With r²SCAN, we obtain for LaYAl2O6 in R32, #155 an average electron effective mass of 1.17 m₀. Calculations on PbCd4Se5(1 0 0) in Imm2, #44 (t_film = 8.9 Å) with GGA-PBE yield a valence band maximum below the vacuum level of 5.18 eV. Calculations on the H(i)^× defect in NbO in Pm-3m, #221 (24-atom host supercell) with r²SCAN yield a maximum host-atom displacement Δr_max of 0.004 angstrom. Calculations on InSe(0 0 1) in Pnnm, #58 (t_film = 6.2 Å) with GGA-PBEsol yield a valence band maximum below the vacuum level of 5.35 eV.